Computed values

r²SCAN run on InGaZnO4 in the amorphous phase, O atom (bonded to 2 In and 1 Ga; 3.20 Å from the defect) at an O vacancy holding one H (charge -1; as H on metal; the missing O was bonded to 2 Ga and 1 Zn; nearest metals Zn at 1.6 Å, Ga at 1.8 Å, Ga at 1.9 Å, Zn at 3.2 Å and In at 3.3 Å) (remark: such values missed their lab check; a learned potential made the glass; it may ionize in a larger cell; metals trap two of the electrons, and in HSE06 such forms are almost never as stable as charge +1; the sign means little, as η is near 1) finished: quadrupole coupling C_Q of ¹⁷O = 3.78 MHz, field-gradient asymmetry η = 0.99